Task: estimate the r2SCAN+rVV10 result for the band of the rock of CH3 bonded to Si (mixed with the antisymmetric Si-C stretch of CH3 bonded to Si; the 2nd highest in wavenumber of 3 such; 2 modes per cell) at the reacting site after the step Si-H* + SiMe3Cl → Si-SiMe3* + HCl on Si(100)-(2×1), with one H on each dimer atom (1.2 nm² cell) (remark: not checked against measurements; this method's intensities are noisy on Si and Ge, and weak ones by twofold or more; the product may have lower forms).
Answer: infrared intensity per cell for polarization perpendicular to the surface 0.0 km/mol

Q: What does rev-vdW-DF2 give for the band of the bend of OH bonded to Si (the 3rd highest in wavenumber of 3 such; 2 modes per cell) at the reacting site after the step Hf-O-H* + ZrCl4 → Hf-O-ZrCl3* + HCl (earlier: HfCl4 binds at O-H and loses Cl as HCl, then H2O replaces the grafted group's Cl with OH, releasing HCl (three times)) on hydroxylated α-cristobalite SiO₂(101) (single silanols, 4.9 OH/nm²) (slab model with a cell area of 1.6 nm²) (remark: not checked against measurements; the product may have lower forms; less sure, as it couples to atoms that were held)?
A: The infrared intensity per cell for polarization perpendicular to the surface is 71 km/mol.